First-principles data

GaP [R-3m], (11-20) surface, 5.8 Å film by DFT-PBE => electron affinity χ 4.78 eV [observed: GaP (F-43m): electron affinity 4 eV (300 K)]
BiCdClO2, neutral cadmium vacancy (V_Cd) in a sheet, 20-atom supercell by DFT-PBEsol => IP 6.72 eV
silica, (001)-oriented slab, thickness ≈ 9 Å, Se substituted for the outermost O by DFT-PBE => IP 6.46 eV
CoPd [R-3m], (11-20) surface, 6.6 Å film by MEAM (force field) => surface formation energy 2.04 J/m²
Ga4SeS3 [Pm], neutral Ga interstitial, 32-atom cell by DFT-PBEsol => maximum host-atom displacement 0.822 Å
AlInN5Sc3(110) [I4mm], 8.9 Å thick layer by DFT-PBEsol => surface formation energy 1.05 J/m²
LiHg3 [P63/mmc], (0001) surface, 4.7 Å film by WC (remark: doubtful: it includes the strain energy of another functional's geometry) => surface formation energy 0.46 J/m²
Ba2MoO8RuSr2 [Amm2] by DFT-HSE06 => calculated energy band gap 0.84 eV